Within PBEsol on rescaled r2SCAN geometries, a suspended (110)-oriented film, 1.03 nm in thickness, of AlPt (P2₁3) (18 atomic layers thick, Al outermost and Al/Pt second on each side, 0.65 Å apart before relaxation, current in the [11̄0] direction at 300 K) (remark: not checked against measurements) is found to have a ballistic conductance per unit width of 5.18 G₀/nm, a conductance per unit cross-section in the ballistic limit of 0.389 ×10¹⁵ S/m², a (G_bal/A)/(G_bal/A)_bulk of 1.92 and a bulk-normalized conductivity (CRTA, same τ as bulk) of 1.55.

Within RPBE//rev-vdW-DF2, the decomposition of surface-bound CCHCHCCHC to surface-bound CCHCHC and CHC on silicon-terminated C54-TiSi₂(111) (remark: the surface itself rearranges) is found to have a barrier height from the adsorbed reactant to the transition state of 1.89 eV.